compound & symmetry & case & theory & remark & result \\
\hline
ScIn3GaN5 & R3m & (11-20) surface, 5.2 Å film & HISS & - & theoretical band gap 2.05 eV \\
Br$_4$InOTa & C2, no. 5 & - & HSE & - & theoretical smallest direct gap 1.909 eV; hole mass (harmonic mean over directions) 0.491 m_e \\
Ti4IrCo & P4/mmm & (101) surface, 11.5 Å film & r²SCAN & - & mean distance to the nearest neighbour 2.553 Å; distance between the film's outermost nuclei 10.59 Å; shortest distance between two atoms 2.392 Å \\
V2Mo2Ge3Si5 & Amm2 & Zr substituting for V (next to 3 Ge and 7 Si), 1 in 6 & r²SCAN & - & density of states within about 0.4 eV of the Fermi level 0.328 states/eV per atom \\
In$_7$Y & Fm$\bar{3}$m, no. 225 & neutral O interstitial defect (O$_\text{i}$), 32-atom simulation cell, Y-rich chemical potentials & r2SCAN+D3(BJ) & doubtful: it includes the strain energy of another functional's geometry & defect formation energy -2.87 eV \\
Sc2ZrPd & P4/mmm & neutral Sc-on-Zr antisite, 32-atom cell & HSE & - & density of states within about 0.4 eV of the Fermi level 0.824 states/eV per atom \\
Al$_3$Cr$_2$ & P4$_1$32, no. 213 & (110)-oriented surface, 9.1 Å thick layer & HSE12s & - & theoretical band gap 0.00 eV \\
Au$_2$Pd$_5$Sb & I4/mmm, no. 139 & - & PET-OMat-S (machine-learned potential) & - & volume 16.6 Å³ per atom \\
Nb5In2 & C2/m & (100) surface, 5.0 Å film & GAM & doubtful: it includes the strain energy of another functional's geometry & surface energy 2.38 J/m² \\
Nb5Cr & Cmmm & Zr substituting for Nb (site 2 of 3), 5% Zr & GGA-PBEsol & - & density of states within about 0.4 eV of the Fermi level 1.252 states/eV per atom \\
InN$_3$Sc$_2$ & C2/c, no. 15 & (010)-oriented surface, 14.4 Å thick layer & GAM & - & ionization potential 4.06 eV \\
L12 Rh$_3$Ta & - & Sb on the Rh site (SbRh), substituted fraction x = 1/24 & HSE & - & density of states within about 0.4 eV of the Fermi level 0.349 states/eV per atom \\
Heusler GeLiNi$_2$ & - & Cu on the Ni site (CuNi), substituted fraction x = 1/16 & AM05 & - & density of states within about 0.4 eV of the Fermi level 0.563 states/eV per atom \\
AgBaMg & - & (001) surface slab, around 9 Å in thickness, indices relative to the ordered structure's axes, outermost Ba exchanged for Eu & GGA-PBEsol & - & work function 2.70 eV \\
Cl$_2$FRb & Cm, no. 8 & (010)-oriented surface, 11.5 Å thick layer & GGA-PBEsol & - & electron affinity 3.46 eV \\
RuVW & - & (100) surface slab, roughly 8 Å in thickness, outermost Ru sites occupied by Os & PBEsol+DMFT & - & theoretical band gap 0.00 eV \\